PET-OMat-S (machine-learned potential) gives Sn₃ZnSe₄ (Amm2) a formation energy of -0.41 eV per atom.
HSE06 gives In₄AsPSb₂ (I4̄) a formation energy of -0.27 eV per atom.
PBEsol predicts that BaAgSn (P4/nmm) has a formation energy of -0.49 eV per atom.
r²SCAN gives LaAuO (P4/nmm) a formation energy of -2.46 eV per atom.